Compound & Case & Functional & Remark & Zero-point energy contribution to the forward reaction barrier for hydrogen (¹H) [eV] & ZPE correction to the forward barrier (D) [eV] & ZPE(transition state) − ZPE(final state) for hydrogen [eV] & Zero-point shift of the backward barrier, ²H [eV] & Reaction-energy shift from zero-point motion for ¹H [eV] & ZPE correction to the reaction energy (D) [eV] \\
\hline
non-defect Si-O bond near the interface of a-SiO2 covered by a-HfO2 & 1.3 Å into the amorphous SiO2 from interface 1, total charge 0, reaction: among the atoms of Si-O + HCl, a step that breaks Cl-H and forms O-H and Si-Cl & r²SCAN & one path at one site in one model; a more direct path may be much lower; more than one step, with one saddle converged; only H's modes are counted, with one too many at the saddle; not checked against measurements & -0.010 & -0.007 & -0.094 & -0.067 & 0.084 & 0.060 \\
an O vacancy near the interface of amorphous SiO2 on β-Ga2O3(-201) & 2.9 Å into the β-Ga2O3 from interface 1, total charge +2, reaction: H in the O vacancy + H on a nearby anion → the vacancy + H2 & r²SCAN & one path at one site in one model; only H's modes are counted; not checked against measurements & -0.128 & -0.091 & -0.027 & -0.019 & -0.101 & -0.072 \\
SiO2 on Si0.5Ge0.5(001) coherently strained to Si & Si dangling bond (backed by two Si and one Ge, a model of the Pb1 centre) near the interface, 1.0 Å into the Si0.5Ge0.5 from interface 1, total charge -1, reaction: Si-H + H in a bond of the channel → bare Si + H2 & r²SCAN & one path at one site in one model; the bonds that change differ from those named; the products have a lower arrangement; only H's modes are counted; the same calculation in HSE06 missed its lab check & -0.133 & -0.094 & -0.064 & -0.045 & -0.069 & -0.049 \\
regular O atom near the interface of amorphous SiO2 on rutile SnO2(101) & 1.9 Å into the amorphous SiO2 from interface 1, total charge +1, reaction: O-H → H on another O, sought towards the channel's middle & r²SCAN & one path at one site in one model; a route with other bond changes is lower; only H's modes are counted; not checked against measurements & -0.126 & -0.089 & -0.139 & -0.099 & 0.014 & 0.010 \\
twofold-coordinated N with a dangling bond (bonded to two Si) near Si3N4/Al0.25Ga0.75N interfaces on polar Al0.25Ga0.75N faces & 4.8 Å into the amorphous Si3N4 from interface 2, the N face, (000-1), of Al0.25Ga0.75N against Si3N4, total charge +1, reaction: N-H + H on an anion → bare N + H2 & r²SCAN & one path at one site in one model; the end was held apart, and is no minimum; a doubtful saddle; no saddle lies above both ends; more than one step, with one saddle converged; the path dips below its start; only H's modes are counted; not checked against measurements & -0.218 & -0.154 & 0.000 & 0.000 & -0.218 & -0.154 \\
an N vacancy near the interface of SiO2 on the polar faces of Al0.25Ga0.75N & 3.9 Å into the Al0.25Ga0.75N from interface 1, the metal face, (0001), of Al0.25Ga0.75N against SiO2, total charge +2, reaction: H in the N vacancy → the vacancy + H on a nearby anion & r²SCAN & one path at one site in one model; the products have a lower arrangement; only H's modes are counted; not checked against measurements & 0.000 & 0.000 & -0.180 & -0.127 & 0.180 & 0.127 \\
threefold-coordinated As atom (two Ga neighbors, one Al neighbor, one dangling bond) near the Al2O3/As-terminated GaAs(001) interface & 1.0 Å into the GaAs from interface 2, the lower As-terminated (001) face of GaAs against Al2O3, total charge 0, reaction: As-H + H′2 → As-H′ + HH′ & r²SCAN & one path at one site in one model; only H's modes are counted; not checked against measurements & -0.043 & -0.031 & -0.057 & -0.040 & 0.014 & 0.010 \\
Si₂Ge≡Si• centre near the HfO2/SiO2/Si0.5Ge0.5(001) interface, Si0.5Ge0.5 pseudomorphically strained to Si & 0.5 Å into the Si0.5Ge0.5 from interface 1, the upper (001) face of Si0.5Ge0.5 against SiO2, total charge +1, reaction: Si-H → bare Si + H in a nearby bond & r²SCAN & one path at one site in one model; the products have a lower arrangement; a carrier stays in the bands, so the reacting atoms have another charge; only H's modes are counted; the same calculation in HSE06 missed its lab check & -0.062 & -0.044 & -0.072 & -0.051 & 0.010 & 0.007 \\